Mg4Pt2PdAu [R-3m], Cu substituting for Pt, 1 in 8
functional: SevenNet-l3i5 (machine-learned potential)
substitution energy E_sub: 1.44 eV

SrSnS2 [Cm, No. 8]
functional: r2SCAN
mean atomic volume: 26.8 Å³ per atom

ordered Sn0.25Ge0.125Si0.625 [Cmm2, No. 35]
functional: HSE06@PBE
theoretical maximum gap around the Fermi energy: 0.659 eV
theoretical energy separation between the highest filled and lowest empty states: 0.659 eV

Pt2Ni2Cu5Al [C2, No. 5], (100) slab, 8.4 Å thick film
functional: SevenNet-l3i5 (machine-learned potential)
γ_surf: 1.46 J/m2

La4Y2O9 [P1], F substituting for O (site 8 of 9), 1 in 18
functional: r2SCAN
total spin magnetic moment of the cell: 1 Bohr magnetons
largest atomic spin magnetic moment: 0.073 Bohr magnetons

Cu2ZnSnSe4 [I-42m, No. 121], arsenic-on-copper substitution, sublattice concentration 1/10
functional: PBEsol+D3(BJ)
remark: doubtful: it includes the strain energy of another functional's geometry
substitution energy E_sub: 2.39 eV

RuNi5 [Pmmn, No. 59], (001) slab, 10.0 Å thick film
functional: HSE06
remark: doubtful: it includes the strain energy of another functional's geometry
γ_surf: 2.15 J/m2

Y6Au4AlGa [I4/mmm, No. 139]
functional: PBEsol
B0: 85 GPa

Ga5NP3As [R3m, No. 160], (11-20) slab, 7.5 Å thick film
functional: r²SCAN+D3(BJ)
ionization potential: 5.53 eV

DyAgTe2 [P-421m, No. 113], (100) slab, 3.5 Å thick film
functional: LDA
ionization potential: 5.13 eV

RbTlIn2I3Cl [Pm]
functional: PBEsol
remark: doubtful: the cell and its end members may not have kept one structure
enthalpy of mixing ΔH_mix from the P2/m end members RbTlIn2I4 and RbTlIn2Cl4: 19.04 meV per atom

SnGe3Si6 [Cm], neutral Si vacancy (site 4 of 6), 30-atom cell
functional: r2SCAN
remark: doubtful: the moment doesn't fit the electron count, so bands are partly filled on this k-mesh
total spin magnetic moment of the cell: 0.667 Bohr magnetons
largest atomic spin magnetic moment: 0.096 Bohr magnetons

Pb2AlTaO6 [R-3], neutral Ta-on-Pb antisite, 40-atom cell
functional: HSE06
theoretical maximum gap around the Fermi energy: 2.843 eV
theoretical energy separation between the highest filled and lowest empty states: 0.587 eV
total spin magnetic moment of the cell: 3 Bohr magnetons
largest atomic spin magnetic moment: 1.484 Bohr magnetons

ScAsSe [I4/mmm, No. 139], neutral interstitial carbon, 30 atoms per supercell, pure elements as reference
functional: mBEEF
remark: doubtful: it includes the strain energy of another functional's geometry
defect formation energy: 4.19 eV

VWMo2Si8 [Cmm2, No. 35], (010) slab, 11.7 Å thick film
functional: HSE06
theoretical band-gap energy: 0.00 eV

LaPdNiGe2 [P4/nmm, No. 129], (100) slab, 6.3 Å thick film
functional: PBEsol
density of states within about 0.2 eV of the Fermi energy: 0.768 states/eV per atom